fcc Al Σ83(119)[1-10] STGB by RPBE (remark: the same calculation in r2SCAN missed its lab check) => grain boundary energy per unit area 0.434 J/m^2
asymmetric 43.1° grain boundary (3 -15 5)/(13 -9 3) (Σ37) in bcc Mo by RPBE (remark: not checked against measurements) => grain boundary energy per unit area 2.09 J/m^2
the Σ11 (441)/(-2-25)[1-10] asymmetric tilt grain boundary in fcc Cu by r²SCAN (remark: this method missed its lab check; a lower structure may exist; may depend on the cell's size) => grain boundary energy per unit area 0.736 J/m^2, interfacial excess volume per unit area 0.14 Å
the Σ51 (117)[1-10] symmetric tilt grain boundary in CsCl-type IrAl by PBEsol (remark: not checked against measurements) => grain boundary energy per unit area 1.277 J/m^2
asymmetric 45° (-3 0 -1)/(5 -3 4) GB in C11b-MoSi2 by PBEsol (remark: not checked against measurements) => grain boundary energy per unit area 2.07 J/m^2
asymmetric Σ5 (430)/(100) [001] tilt boundary in fcc rhodium by PBEsol (remark: the same calculation in r2SCAN missed its lab check) => grain boundary energy per unit area 1.778 J/m^2
the Σ33 (225)[1-10] symmetric tilt grain boundary in CsCl-type NiAl by r²SCAN (remark: not checked against measurements; a lower structure may exist; may depend on the cell's size) => grain boundary energy per unit area 1.01 J/m^2, interfacial excess volume per unit area 0.26 Å
Σ17 STGB with boundary plane (223) and tilt axis [1-10] in cubic rock-salt MgO by HSE06 (remark: not checked against measurements) => grain boundary energy per unit area 2.343 J/m^2
Σ37 (743)[-111] symmetric tilt grain boundary in bcc W by r²SCAN (remark: this method missed its lab check; may depend on the cell's size) => grain boundary energy per unit area 2.047 J/m^2, interfacial excess volume per unit area 0.18 Å
Σ13 (431)[-111] symmetric tilt grain boundary in CsCl-type RuAl by r²SCAN (remark: not checked against measurements) => grain boundary energy per unit area 1.595 J/m^2, interfacial excess volume per unit area 0.31 Å
Σ51 (1 1 10)[1-10] symmetric tilt grain boundary in bcc Nb by RPBE (remark: the same calculation in r2SCAN missed its lab check) => grain boundary energy per unit area 0.799 J/m^2
the Σ83 (119)[1-10] symmetric tilt grain boundary in fcc Au by r²SCAN (remark: this method missed its lab check; may include another fault beside the boundary; a lower structure may exist; may depend on the cell's size) => grain boundary energy per unit area 0.289 J/m^2, interfacial excess volume per unit area 0.23 Å